Calculations on W2Zr3N5 in P-6m2 with SCAN yield a D(E) averaged from about 0.2 eV below to about 0.2 eV above E_F of 0.246 states/eV per atom.
With DFT (r2SCAN), we obtain for Fe2Ni7 in P-62m (-1.2% (10-10) biaxial strain) a D(E) averaged from about 0.2 eV below to about 0.2 eV above E_F of 0.787 states/eV per atom, a near-E_F spin polarization of -64.75 %, a largest atomic spin magnetic moment of 2.953 Bohr magnetons, an E_strained − E_unstrained of 4.112 meV/atom and a half-trace of the in-plane stress tensor (compression negative) of -4.791 GPa.
Calculations on Os2Co3Ge in P-3m1 with DFT (LDA) yield a D(E) averaged from about 0.2 eV below to about 0.2 eV above E_F of 1.301 states/eV per atom, a near-E_F spin polarization of -7.81 % and a largest atomic spin magnetic moment of 0.246 Bohr magnetons.
With DFT (r2SCAN), we obtain for Fr2PdF5 in P4/mmm (-0.5% (001) biaxial strain) a D(E) averaged from about 0.2 eV below to about 0.2 eV above E_F of 0.074 states/eV per atom, an E_strained − E_unstrained of 0.337 meV/atom and a half-trace of the in-plane stress tensor (compression negative) of -0.182 GPa.
Calculations on YAgCuSn in F-43m with rSCAN yield a D(E) averaged from about 0.2 eV below to about 0.2 eV above E_F of 0.303 states/eV per atom.
With SCAN, we obtain for TaV5Rh2 in P-4m2 (+2% (001) biaxial strain) (remark: doubtful: the average over energy may be far from the value at the Fermi level itself, and can even change the other way) a D(E) averaged from about 0.2 eV below to about 0.2 eV above E_F of 0.667 states/eV per atom.
Calculations on Sc4Pd3Au in Pm with AM05 yield a D(E) averaged from about 0.2 eV below to about 0.2 eV above E_F of 0.665 states/eV per atom.
With DFT (LDA), we obtain for Ca2ScAuS6 in Fm-3m a D(E) averaged from about 0.2 eV below to about 0.2 eV above E_F of 0.590 states/eV per atom.
Calculations on TaWCo4Al2 in P4/mmm with DFT (LDA) yield a D(E) averaged from about 0.2 eV below to about 0.2 eV above E_F of 0.997 states/eV per atom, a near-E_F spin polarization of -30.73 % and a largest atomic spin magnetic moment of 0.714 Bohr magnetons.
With WC, we obtain for YFeB in P4/nmm (+1% (001) biaxial strain) a D(E) averaged from about 0.2 eV below to about 0.2 eV above E_F of 1.060 states/eV per atom, a near-E_F spin polarization of -14.34 % and a largest atomic spin magnetic moment of 0.550 Bohr magnetons.
Calculations on GdMnRuPb2 in I-4m2 with DFT (r2SCAN) yield a D(E) averaged from about 0.2 eV below to about 0.2 eV above E_F of 0.400 states/eV per atom, a near-E_F spin polarization of 5.77 % and a largest atomic spin magnetic moment of 6.949 Bohr magnetons.
With r2SCAN+SOC, we obtain for VAg6In in P4/mmm (remark: not the ground state) a D(E) averaged from about 0.2 eV below to about 0.2 eV above E_F of 0.399 states/eV per atom, a largest atomic spin magnetic moment of 2.716 Bohr magnetons and a magnitude of the largest atomic orbital magnetic moment of 0.030 Bohr magnetons.
With DFT (r2SCAN), we obtain for an atomically thin sheet of GeSeTe (under an in-plane biaxial strain of +0.5%) a D(E) averaged from about 0.2 eV below to about 0.2 eV above E_F of 0.442 states/eV per atom, an E_strained − E_unstrained of 0.407 meV/atom and an average in-plane stress σ_2D (+ tensile, − compressive) of 0.421 N/m.
With hybrid DFT (HSE06), we obtain for delta-Al3Ni2 a D(E) averaged from about 0.2 eV below to about 0.2 eV above E_F of 0.207 states/eV per atom.
Calculations on TiPd2 in I4/mmm (at 10 GPa) with AM05 yield a D(E) averaged from about 0.2 eV below to about 0.2 eV above E_F of 0.654 states/eV per atom and a mean Fermi speed of 3.459 10⁵ m/s.
Calculations on RhRu6Pt in P-6m2 (at the lattice parameters of RhCo6Pt) with DFT (LDA) yield a D(E) averaged from about 0.2 eV below to about 0.2 eV above E_F of 0.779 states/eV per atom.